First-principles data

Within GGA-PBE, a neutral Mg monovacancy (site 2 of 2) in Mg2TiSiO6 (space group R3, no. 146) (40-atom simulation cell) is found to have a total spin moment per cell of 2 μB and a largest atomic spin magnetic moment of 0.167 μB.
the InAl2N3 (11-20) surface (space group P3m1, no. 156) (slab thickness = 6.5 Å) was studied in PET-OMat-S+D3(BJ) (machine-learned potential), where its specific surface energy equals 1.9 J m-2.
ZrS3 (space group P21/m, no. 11) was studied in GFN1-xTB (tight binding) (remark: doubtful: it relaxed to a cell whose proportions differ from the given one's by over 8%), where its GH equals 23.21 GPa, its Hill Young's modulus EH equals 60.87 GPa and its ν_VRH equals 0.311.
L12 YAl3 (space group Pm-3m, no. 221) was studied in AM05, where its average DOS within approximately ±0.4 eV of the Fermi level equals 0.313 states/eV per atom.